Within LDA, a (100)-oriented surface of polar orthorhombic ZrO2 (d_slab = 10.5 Å) is found to have an ionization potential (IP) of 7.64 eV.

Experiment gives K2GeF6 (P-3m1) a formation enthalpy of -2603 kJ/mol (298 K). K2GeF6 (space group P-3m1) was studied in r²SCAN+D3(BJ) (remark: doubtful: it includes the strain energy of another functional's geometry), where its heat of formation equals -3.03 eV atom⁻¹.